DFT results

When Co3B (P-3m1) is calculated with DFT (PBE) (remark: doubtful), the density of states within about 0.2 eV of the Fermi level is 0.948 states/eV per atom.

We ran DFT-LDA on Fe2CoPd (Pmmm) and found that its density of states within about 0.2 eV of the Fermi level is 1.133 states/eV per atom, its mean Fermi velocity is 2.644 10⁵ m/s, its spin polarisation near the Fermi level is -57.20 % and its largest spin moment on one atom is 2.651 μB.

When Sn3SiGe2 (Imm2) (-1% (001) biaxial strain) is calculated with r2SCAN meta-GGA (remark: doubtful), the density of states within about 0.2 eV of the Fermi level is 0.051 states/eV per atom.

When BiFeO3 (R3c) (no spin) is calculated with DFT (PBEsol), the density of states within about 0.2 eV of the Fermi level is 1.028 states/eV per atom and the energy relative to the ferromagnetic start is 320.1 meV per Fe atom.

We ran DFT (PBE) on KLaBi (I4/mmm) (+6.75% shear strain between [001] and [100]) and found that its density of states within about 0.2 eV of the Fermi level is 0.636 states/eV per atom, its energy relative to the unstrained cell is 4.875 meV/atom and its shear stress is 0.553 GPa.

When Co2PtNi2 (R3m) (+1.2% (11-20) biaxial strain) is calculated with DFT (PBEsol), the density of states within about 0.2 eV of the Fermi level is 1.241 states/eV per atom, the spin polarisation near the Fermi level is -72.39 %, the largest spin moment on one atom is 1.791 μB, the energy relative to the unstrained cell is 4.868 meV/atom and the mean in-plane stress, positive in tension is 5.418 GPa.

When MnP-type PdSn (+1% (010) biaxial strain) is calculated with PW91, the density of states within about 0.2 eV of the Fermi level is 0.242 states/eV per atom.

We ran rVV10 on AuInSeTe (R3m) (+2.4% [0001] uniaxial strain, lateral dimensions fixed) and found that its density of states within about 0.2 eV of the Fermi level is 0.237 states/eV per atom and its mean Fermi velocity is 4.353 10⁵ m/s.